Calculated properties

Q: What does harmonic transition-state theory on optB88-vdW//rev-vdW-DF2 give for the reaction Mo(CH2CHCH2)Cp(CO)2* → Mo(CH2CHCH)Cp(CO)2* + H* on Mo(110) precovered with 4.6 O per nm² (cell cross-section 1.75 nm^2) (remark: the same calculation in rev-vdW-DF2 missed its lab check on clean surfaces' barriers; may be too fast, as any rise to the separated fragments isn't counted)?
A: The log10 of the forward rate constant in s⁻¹ (200 °C) is 8.8, the log10 of the forward rate constant in s⁻¹ (300 °C) is 9.6 and the log10 of the forward rate constant in s⁻¹ (400 °C) is 10.2.

Q: What does r2SCAN+rVV10 give for the band of the O-H stretch of hydrogen-bonded OH bonded to Hf (one mode per cell) at the reacting site before the step O-H* + MoO2Cl2 → O-MoO2Cl* + HCl on amorphous HfO2 with 6.7 OH per nm² (1.2 nm² cell) (remark: such values missed their lab check in r2SCAN+rVV10; one small patch, and a learned potential made the glass)?
A: The harmonic wavenumber is 3646 cm-1 and the harmonic wavenumber with D in place of H is 2655 cm-1.

Task: estimate the DFT-r2SCAN result for an O atom (neighbours Zn at 1.91 Å (which has 4 O), Zn at 2.00 Å (4 O), Zn at 2.01 Å (4 O), In at 2.13 Å (4 O); 2.89 Å from the defect) at an O vacancy (charge 0; the missing O was bonded to 1 In and 2 Zn; nearest metals Zn at 1.4 Å, Zn at 1.7 Å, In at 1.9 Å, Zn at 3.4 Å and Zn at 3.5 Å) in non-crystalline In-Zn oxide of metal composition In:Zn = 1:1 (remark: such values missed their lab check; a learned potential made the glass).
Answer: quadrupole coupling C_Q of ¹⁷O -1.61 MHz and field-gradient asymmetry η 0.42

Task: estimate the r2SCAN+rVV10 result for the etch step SF4(g) → F (on 1 Ge) + SF3 (on 1 Ge) (SF4 breaking its S-F bond) on bare Ge(111), with adatoms and rest atoms (2×2) (supercell cross-section 1.66 nm²) (remark: its k-points omit Γ, so the gap may be too wide).
Answer: calculated gap of the thin slab with its surface states (before the step) 0.59 eV, calculated gap of the thin slab with its surface states (at the transition state) 0.60 eV and calculated gap of the thin slab with its surface states (with the products adsorbed) 0.55 eV

Q: What does RPBE on r2SCAN geometries give for vacancy-assisted Mo migration in Ta2AlC [P6_3/mmc] (on the Al sublattice, in a pair with one Al vacancy) (remark: the same calculation in r2SCAN missed its lab check)?
A: The activation energy of diffusion at a fixed vacancy concentration is 1.31 eV.

Task: estimate the r2SCAN+rVV10 result for a free-standing (111) film of 6 cation layers cut from monoclinic (P21/c) ZrO2 (bare, doped with 1 Sr for Zr and 1 O vacancy per 49 Å² cell, dopants in the second cation layer) (remark: not checked against measurements; includes a lasting rearrangement of the host).
Answer: solution energy (taking up rock-salt SrO and giving off monoclinic ZrO2) 0.255 eV per Sr and change on doping in the vacuum-level step (face near the dopants minus far face) -0.52 eV

Q: What does DD-r2SCAN give for Cu(Ti) in anatase titanium(IV) oxide (total magnetization (μB): 3 for q = 0, 2 for q = -1) (remark: the same atoms are lower as another defect; the host also self-traps holes; from an extrapolated curve; such barriers missed their lab check, and real ones can be far lower)?
A: The classical capture barrier from the configuration-coordinate curves (hole capture at charge -1) is 0.00 eV and the Marcus capture barrier (hole capture at charge -1) is 0.00 eV.

Task: estimate the rev-vdW-DF2 result for the reaction H2* → 2 H* on Al-terminated NiAl(100).
Answer: H-H distance in the transition state (breaking bond) 0.83 Å, magnitude of the transition state's imaginary frequency (rigid slab) 191 cm-1, net Bader charge on the adsorbate in the transition state -0.27 e and zero-point correction to the forward barrier 0.00 eV

Q: What does DFT-r2SCAN give for an O vacancy with 2 N in place of 2 O beside it near the interface of orthorhombic Hf0.5Zr0.5O2(100) on amorphous SiO2 (orthorhombic Hf0.5Zr0.5O2 side, distance to interface 1 = 0.7 Å) (remark: one site in one model; involves a charge at which two N have bonded as N2 or its anion; the defect moves or rebonds away from this site; includes a wider rearrangement of the stack; the same calculation in HSE06 missed its lab check)?
A: The transition level above valence band of orthorhombic Hf0.5Zr0.5O2 (+4/+3) is 1.62 eV and the transition level above valence band of orthorhombic Hf0.5Zr0.5O2 (+3/0) is 2.49 eV.

Task: estimate the r2SCAN on HSE06 geometries result for the C(O)–K(i) complex in alpha-quartz silicon(IV) oxide [P3_221] (charge 0, spin 1/2, about C1 symmetry, nucleus: K with 8 O at 2.48 to 3.01 Å, part of the defect, 4.96 Å from the atom with the most spin) (remark: the sign means little, as η is near 1).
Answer: quadrupole coupling eQVzz/h of ³⁹K 4.43 MHz

Q: What does DFT-r2SCAN give for Sr-Sn co-doped wurtzite GaN with 4.17% Sr and 4.17% Sn on the cation sites (fully relaxed, one Ga44Sr2Sn2N48 SQS, uniform switching through the layered hexagonal (P6_3/mmc) structure) (remark: the same calculation in r2SCAN+rVV10 missed its lab check; real films switch at far lower fields)?
A: The intrinsic coercive field from the path's steepest slope (forward) is 37.7 MV/cm and the intrinsic coercive field from the path's steepest slope (backward) is 37.2 MV/cm.

Task: estimate the rev-vdW-DF2 result for the band of the Si-H stretch of SiH2 bonded to two O (the higher in wavenumber of 2 such; one mode per cell) at the reacting site after the step O-H* + O-SiH3* → (O)2SiH2* + H2 (earlier: SiH3(NiPr2) binds at O-H and loses NiPr2 as HNiPr2) on amorphous InGaZnO4 surface carrying 6.9 × 10¹⁴ OH/cm² (supercell cross-section 1.2 nm²) (remark: not checked against measurements; one small patch, and a learned potential made the glass; the product may have lower forms).
Answer: infrared intensity (per cell, field normal to the surface) 96 km/mol

Q: What does RPBE give for Sb segregated to the coincidence interface between Cu(111) and Ru(0001) (areal solute density 1/0.72 nm⁻², commensurate 13:12 surface cells, θ = 16.1°, ε(Ru) = -2.7%, -2.7%) (remark: the same calculation in r2SCAN missed its lab check; an idealized interface, with no sites tried inside the Ru; the conductor would break within itself first)?
A: The Rice-Wang change in the work of separation per solute atom (negative if embrittling) (solute on the Cu fracture surface) is -0.99 eV.

Q: What does harmonic transition-state theory on RPBE//rev-vdW-DF2 give for Cl elimination from adsorbed SiH2Cl2 to adsorbed SiH2Cl on Si-terminated PtSi(011) (lattice axes b < a < c) carrying 5.1 F/nm² (cell cross-section 1.58 nm^2) (remark: the reactant is unbound in this method, so this means little)?
A: The log10 of the forward rate constant in s⁻¹ (200 °C) is -14.7, the log10 of the forward rate constant in s⁻¹ (300 °C) is -10.1 and the log10 of the forward rate constant in s⁻¹ (400 °C) is -6.9.

Task: estimate the transition-state theory with Eckart tunneling on CCSD(T)//ωB97X-D3(BJ) result for the ligand-exchange pathway from WOF4 + SiH2I2 to WOF3I + SiH2FI in the gas phase (remark: not checked against measurements; its basis overbinds saddles with such heavy atoms, so the barrier is probably too low).
Answer: log10 of the rate constant in cm³ molecule⁻¹ s⁻¹ (100 °C, high-pressure limit) -22.0, log10 of the rate constant in cm³ molecule⁻¹ s⁻¹ (200 °C, high-pressure limit) -20.5, log10 of the rate constant in cm³ molecule⁻¹ s⁻¹ (300 °C, high-pressure limit) -19.5 and log10 of the rate constant in cm³ molecule⁻¹ s⁻¹ (400 °C, high-pressure limit) -18.8

Q: What does PBEsol ΔSCF on r2SCAN+rVV10 geometries give for an N atom (in C6H18N3Ti; bonded to 2 C and Ti, and to Ga of the surface) of the adsorbed product of the step O-H* + Ti(NMe2)4 → O-Ti(NMe2)3* + HNMe2 on β-phase Ga2O3 (010) facet with a hydroxyl layer of 5.8 terminally bound and 5.8 bridge-bonded OH per nm² (coverage 0.73 × 10¹⁴ cm⁻²) (remark: not checked against measurements; the product may have lower forms)?
A: The core-level N 1s binding-energy shift (relative to N bonded to 2 C and Ti in gaseous Ti(NMe2)4) is -0.06 eV.